Calculated properties

MoSSe, sheet, +1% biaxial strain in its plane; r²SCAN; IP 5.78 eV
ordered W0.5Mo0.5SeTe, two-dimensional (2D) nanosheet; PBE; IP 4.90 eV
ScSbTe3, two-dimensional (2D) nanosheet; HSE06 (remark: doubtful); IP 4.86 eV
ordered W0.5Mo0.5O3, two-dimensional (2D) nanosheet; PBEsol (remark: doubtful); IP 8.08 eV